First-principles data

* gas-phase formation of Sc(CH3CH2O)Cl2 and HCl from ScCl3 and CH3CH2OH by protonolysis: collision-limit rate theory on ωB97M-V//ωB97X-D3(BJ) (remark: this method missed its lab check on rates; no saddle was found, and the real rate may be far lower; the pair may be trapped as a complex) log10 of an upper bound on the reaction probability per collision (100 °C, high-pressure limit) -1.1, log10 of an upper bound on the reaction probability per collision (200 °C, high-pressure limit) -0.9, log10 of an upper bound on the reaction probability per collision (300 °C, high-pressure limit) -0.8, log10 of an upper bound on the reaction probability per collision (400 °C, high-pressure limit) -0.7